Computed values

Q: What does r2SCAN+rVV10 give for HfCsCl₁₄ (space group P1, no. 1)?
A: The magnetisation is 0.024 T.

Task: estimate the r2SCAN+rVV10 result for InPTe₄ (space group P-42c, no. 112).
Answer: shear modulus 6.0 GPa, Young's modulus 15.9 GPa, Poisson ratio 0.33, density 4.90 g/cm³, hydrostatic bulk modulus 15.2 GPa and universal anisotropy index 8.0

Q: What does r²SCAN give for TiHf₂ScP₄ (space group P2/m, no. 10)?
A: The states at the Fermi level is 0.36 per eV per atom.

Q: What does r2SCAN+rVV10 give for Bi₂IrBa₅ (space group Pnma, no. 62)?
A: The states at the Fermi level per eV per atom of its element (Ba 5d) is 0.21, the states at the Fermi level per eV per atom of its element (Ir 5d) is 0.066, the states at the Fermi level per eV per atom of its element (Bi 6s) is 0.001 and the states at the Fermi level per eV per atom of its element (Bi 6p) is 0.041.

Task: estimate the r²SCAN result for ZnIr₃Sc₂ (space group P-3m1, no. 164).
Answer: unscreened plasma energy of free electrons 5.95 eV, lowest plasmon 13.26 eV, plasmonic quality −ε1/ε2 at 633 nm 0.28, sunlight absorbed by an opaque piece 41 %, daylight through a 10 nm film 29 % and width of hyperbolic range 0.00 eV

Task: estimate the r2SCAN+rVV10 shifted to the HSE06 gap result for ReCsO₂F₄ (space group P-42₁m, no. 113).
Answer: refractive index at long wavelengths 1.58, electronic permittivity 2.48, refractive index at 589 nm 1.60, birefringence at long wavelengths 0.008, birefringence at 589 nm 0.007 and Abbe number 33

Task: estimate the r2SCAN+rVV10 result for GaNb2Te4 (space group P21/c).
Answer: states at the Fermi level per eV per atom of its element (Ga 4s) 0.069, states at the Fermi level per eV per atom of its element (Ga 4p) 0.10, states at the Fermi level per eV per atom of its element (Nb 4d) 0.91, states at the Fermi level per eV per atom of its element (Te 5s) 0.011 and states at the Fermi level per eV per atom of its element (Te 5p) 0.19

Task: estimate the HSE06 result for RbVBP2O8(OH) (space group P21/c).
Answer: calculated band gap 3.3 eV

Q: What does r²SCAN give for Zn₆AgCa₂ (space group Fm-3m, no. 225)?
A: The volume is 20 Å³/atom.

Task: estimate the r2SCAN+rVV10 result for C₁₅H₁₁NO₂S (space group P-1, no. 2).
Answer: electron density of states mass 8.5 m_e, effective density of conduction states at 300 K 6.2e+20 per cm³, distance to the next conduction band 0.14 eV, hole mass 12 m_e, hole density of states mass 10 m_e and effective density of valence states at 300 K 8.4e+20 per cm³

Q: What does r2SCAN+U shifted to the HSE06 gap give for CuZnNiF6 (space group P42nm)?
A: The onset of direct absorption at 1 per μm is 4.41 eV, the calculated onset above band gap is 0.35 eV, the onset of direct absorption at 10 per μm is 6.11 eV, the direct absorption at 589 nm is 0.00 per μm and the efficiency of an ideal solar cell 0.5 μm thick by direct absorption is 0.0 %.

Q: What does r²SCAN give for RhCoCaSi₂ (space group I-4m2, no. 119)?
A: The nearest neighbours (Co–Si) is 2.32 Å, the nearest neighbours (Rh–Si) is 2.32 Å and the nearest neighbours (Ca–Si) is 3.09 Å.

Task: estimate the r²SCAN result for ordered Au₃In₀.₇₅Al₀.₂₅ (space group P4/mmm, no. 123).
Answer: interband ε2 (3 eV) 7.0 and interband ε2 (5 eV) 4.9

Task: estimate the r2SCAN+rVV10 result for C₁₂H₁₀F₁₃IN₂S (space group P-1, no. 2).
Answer: volume 11 Å³/atom

Task: estimate the r²SCAN result for the 119Sn Mössbauer effect in half-Heusler SnAuHo.
Answer: isomer shift against CaSnO3 or SnO2 (Sn) 1.72 mm/s and quadrupole splitting (Sn) 0.00 mm/s

Q: What does r2SCAN+rVV10 give for Ba₆Sb₂AsN (space group P2₁/c, no. 14)?
A: The mean Bader charge (Ba) is 1.26 e, the mean Bader charge (Sb) is -1.89 e, the mean Bader charge (As) is -1.87 e and the mean Bader charge (N) is -1.90 e.

Task: estimate the r2SCAN+rVV10 result for C₉H₁₂LiNO₃ (space group P-1, no. 2).
Answer: bulk modulus 13 GPa

Task: estimate the r²SCAN result for AlIr₂NbSr (space group I-4m2, no. 119).
Answer: unscreened plasma energy of free electrons 3.17 eV, least unscreened plasma energy over polarisations 3.08 eV, lowest plasmon 14.73 eV, sunlight absorbed by an opaque piece 49 %, daylight through a 10 nm film 24 % and width of hyperbolic range 0.00 eV

Q: What does r2SCAN+rVV10 give for PuNa₃Br₆ (space group R3, no. 146)?
A: The formation energy is -1.8 eV/atom.

Q: What does r2SCAN+rVV10 give for C7H8O5 (space group C2/c)?
A: The mean Bader basin volume (C) is 7.1 Å³, the mean Bader basin volume (H) is 5.6 Å³ and the mean Bader basin volume (O) is 15.5 Å³.

Task: estimate the r²SCAN result for TbLiGe (space group P-62m, no. 189).
Answer: absorption of a small sphere in water (400 to 700 nm) 12 μm²/μm³ and absorption of a small sphere in water (700 to 1350 nm) 3.2 μm²/μm³

Task: estimate the r2SCAN+rVV10 result for Ta₃In₂Te₆ (space group R32, no. 155).
Answer: unscreened plasma energy of free electrons 1.89 eV, least unscreened plasma energy over polarisations 1.23 eV, lowest plasmon 17.43 eV, sunlight absorbed by an opaque piece 60 %, daylight through a 10 nm film 33 % and width of hyperbolic range 0.00 eV

Task: estimate the r²SCAN result for Mo₄Ta (space group I4/mmm, no. 139).
Answer: bulk modulus 261 GPa

Q: What does r2SCAN+rVV10 shifted to the HSE06 gap give for ordered Mg₀.₅Zn₀.₅Se (space group Pna2₁, no. 33)?
A: The onset of direct absorption at 1 per μm is 3.16 eV, the calculated onset above band gap is 0.03 eV, the onset of direct absorption at 10 per μm is 4.34 eV, the direct absorption at 589 nm is 0.00 per μm and the efficiency of an ideal solar cell 0.5 μm thick by direct absorption is 3.0 %.